First-principles data

Within r2SCAN+rVV10, C13H10N2O3 in P-1 is found to have an electron effective mass at 14° from the a axis of 3.8 m₀, a m_e* at 6° from [111] of 6.6 m₀ and a m_e* at 20° from [01−1] of 14 m₀.